First-principles data

Within GGA-PBEsol, Cu (space group Fm-3m) is found to have a bulk modulus B0 of 174 GPa. Experiment gives it a bulk modulus of 140 GPa (293 K, soft).

A sheet of Bi2In3Sb2ScTe12 was studied in HSEsol (remark: doubtful), where its ionization potential (IP) equals 5.51 eV.

InGaS2 (space group P-6m2) was studied in PBE0@PBE, where its calculated minimum direct energy gap equals 2.469 eV.

Ca2O6TiZr (space group P4mm) was studied in GGA-PBE, where its formation energy from the elements equals -3.17 eV/atom.